DFT results

NaBrF2 (space group #194), under an applied pressure of 12 GPa / r2SCAN (remark: without LO-TO splitting) / highest zone-center phonon: 597 cm-1
MgTlBi (space group #216) / PBEsol (remark: without LO-TO splitting) / highest zone-center phonon: 186 cm-1
LaYGaSi (space group #216) / PBEsol (remark: without LO-TO splitting) / highest zone-center phonon: 218 cm-1
PtAg3 (space group #221), under uniaxial strain of +3% in the [111] direction / HSE06 (remark: doubtful: differences from other cells or methods may come from unequal k-meshes, smearings or other settings; without LO-TO splitting) / highest zone-center phonon: 173 cm-1
La3N2S (space group #164) / HSE06 (remark: without LO-TO splitting) / highest zone-center phonon: 377 cm-1
In3Te4 (space group #166), under biaxial strain of -1% in the (0001) plane / rVV10 (remark: without LO-TO splitting) / highest zone-center phonon: 142 cm-1
SrLaAu2P2 (space group #164), at the lattice parameters of SrLaPt2P2 / PBEsol (remark: without LO-TO splitting) / highest zone-center phonon: 313 cm-1
Pd7Cu (space group #225) / PBEsol (remark: without LO-TO splitting) / highest zone-center phonon: 250 cm-1
ScZrRuFe (space group F-43m), -0.75% biaxial strain in the (001) plane / PET-OMat-S (machine-learned potential) (remark: without LO-TO splitting) / highest zone-center phonon: 262 cm-1
PdNi2Ga (space group #123) / r2SCAN (remark: without LO-TO splitting) / highest zone-center phonon: 265 cm-1
GaAlP2 (space group R3m) / PBEsol (remark: without LO-TO splitting) / highest zone-center phonon: 439 cm-1
Cu2ZnCdV2O8 (space group #12), under biaxial strain of +4.5% in the (001) plane / PBEsol (remark: without LO-TO splitting) / highest zone-center phonon: 802 cm-1
Sc4HfTiIr6 (space group #12), under biaxial strain of +1% in the (100) plane / PBEsol (remark: without LO-TO splitting) / highest zone-center phonon: 292 cm-1
Au2AgSn3In2 (space group C222), on the lattice of Au2Ni3AgIn2 / PBEsol (remark: without LO-TO splitting) / highest zone-center phonon: 293 cm-1
K2CdSnBi2 (space group P3m1), on the lattice of K2PbSnBi2 / PET-MAD-S 1.6 (machine-learned potential) (remark: without LO-TO splitting) / highest zone-center phonon: 162 cm-1
Ge3SiC4 (space group Pm) / GFN1-xTB (tight binding) (remark: doubtful: it relaxed to a cell whose proportions differ from the given one's by over 8%; without LO-TO splitting) / highest zone-center phonon: 1184 cm-1
ZnIn4P4Se (space group #160) / PBEsol (remark: without LO-TO splitting) / highest zone-center phonon: 350 cm-1
Sr2NiCuP2 (space group #187) / PBEsol (remark: without LO-TO splitting) / highest zone-center phonon: 311 cm-1
BeHgSn2As4 (space group I-42m) / PET-MAD-S 1.6 (machine-learned potential) (remark: without LO-TO splitting) / highest zone-center phonon: 488 cm-1
B2AsN (space group #115), under biaxial strain of +1.5% in the (001) plane / HSE06 (remark: without LO-TO splitting) / highest zone-center phonon: 873 cm-1
SrMn2Sb2 (space group #164), +2% (0001) biaxial strain, out-of-plane dimension fixed / r2SCAN (remark: not the ground state; doubtful: it relaxed to a cell whose proportions differ from the given one's by over 8%; without LO-TO splitting) / highest zone-center phonon: 174 cm-1
Cs2MoOBr5 (space group #107), under biaxial strain of -1.5% in the (001) plane / HSE06 (remark: without LO-TO splitting) / highest zone-center phonon: 1019 cm-1
LiAgS (space group #216) / PBEsol (remark: without LO-TO splitting) / highest zone-center phonon: 267 cm-1
LiLu2RuO6 (space group #14), -2.4% [010] uniaxial strain, lateral dimensions fixed / r2SCAN (remark: without LO-TO splitting) / highest zone-center phonon: 705 cm-1
C (space group #166), strained +1.2% in shear between [1-100] and [0001] / LDA (remark: doubtful: the k-mesh, or the interpolation on it, may be too coarse; without LO-TO splitting) / highest zone-center phonon: 1608 cm-1 [experiment: unstrained C (diamond, Fd-3m): highest zone-centre phonon 1332 cm⁻¹ (single crystal, T2g, Raman)]
Rb2CdF2Br2 (space group I4/mmm) / r2SCAN+D3(BJ) (remark: without LO-TO splitting) / highest zone-center phonon: 282 cm-1
LuPd2Ag (space group P4/mmm), on the lattice of ScPd2Ag / PET-OMat-S (machine-learned potential) (remark: without LO-TO splitting) / highest zone-center phonon: 188 cm-1
Mn2OSe (space group #122) / PBEsol (remark: not the ground state; without LO-TO splitting) / highest zone-center phonon: 416 cm-1
V3Pd2 (space group I4/mmm) / HSE06 (remark: without LO-TO splitting) / highest zone-center phonon: 344 cm-1
HgMg3Te4 (space group #38), under uniaxial strain of -2% in the [001] direction / PBEsol (remark: without LO-TO splitting) / highest zone-center phonon: 275 cm-1
Hg3ZnTe4 (space group #38), under an applied pressure of 2 GPa / PBEsol (remark: without LO-TO splitting) / highest zone-center phonon: 177 cm-1
Li2Pb2S3 (space group C2/m) / PBEsol (remark: without LO-TO splitting) / highest zone-center phonon: 405 cm-1